Computed values

We ran r2SCAN ΔSCF on r2SCAN+rVV10 geometries on an N atom (in C8H25N4Sn; bonded to H, 2 C and Sn) of reacted Sn(NMe2)4 (turned into C8H25N4Sn (with H from the slab, on Hf and O)) on HfO$_{2}$(-111) (monoclinic, hydroxylated, 2.3 terminal OH + 2.3 bridging OH + 2.3 H$_{2}$O per nm²) (areal coverage of 0.76 per square nanometer) (remark: not checked against measurements; other products may be lower) and found that its ΔE$_{B}$(N 1s) vs. gas-phase Sn[N(CH3)2]4 (N bonded to 2 C and Sn) is 1.47 eV, its initial-state N 1s binding-energy shift vs. N bound to 2 C and Sn in gas-phase TDMASn is 1.91 eV and its core-hole screening contribution to the nitrogen 1s shift relative to N bonded to 2 C and Sn in gaseous Sn(NMe2)4 is -0.44 eV.
When an N atom (bonded to 4 Si at 1.69 to 1.85 Å; 4.3 Å from the defect's centre; 3.4 Å into the amorphous Si3N4 from the interface at the N face (000-1) of Al0.25Ga0.75N) at an N vacancy (charge +3; 0.8 Å into the Al0.25Ga0.75N from the interface at the N face (000-1) of Al0.25Ga0.75N) in a stack of Si$_{3}$N$_{4}$ on the polar planes of Al$_{0.25}$Ga$_{0.75}$N is calculated with HSE06 ΔSCF (remark: atoms' shifts narrowly missed their lab check; one small model of the interface; includes this model's interface dipole), the N 1s XPS chemical shift relative to the average binding energy inside defect-free Al$_{0.25}$Ga$_{0.75}$N is 1.85 eV.
When an N atom (bonded to 2 C and Ta; one of 3 alike) of intact adsorbed Ta(NMe2)5 on surface of dried amorphous SiO$_{2}$, with exposed Si atoms under strain and 1.4 free OH per square nanometre (areal coverage of 0.69 per square nanometer) is calculated with PBEsol ΔSCF on r2SCAN+rVV10 geometries (remark: not checked against measurements; one small patch, and a learned potential made the glass; the surface is metastable, as it has a lower form; at best metastable, as a reacted form is lower), the N 1s binding energy shift with respect to N bonded to 2 C and Ta in gaseous pentakis(dimethylamido)tantalum, average of 5 such atoms is 1.44 eV.
We ran HSE06 ΔSCF on r2SCAN+rVV10 geometries on an N atom (in C6H8N, which has no bond to the surface; bonded to 3 H and C; donating 3 H bonds to O) of reacted aniline (turned into C6H8N (with H from the slab, with no bond to the surface)) on GaN(0001) with its top Ga layer fully capped by OH and H$_{2}$O in a 3:1 ratio (areal coverage of 0.95 per square nanometer) (remark: not checked against measurements; the slab has an unscreened polarization field; the surface is metastable, as it has a lower form; other products may be lower) and found that its ΔBE(N 1s) vs. N bonded to 2 H and C in C6H5NH2(g) is 0.36 eV.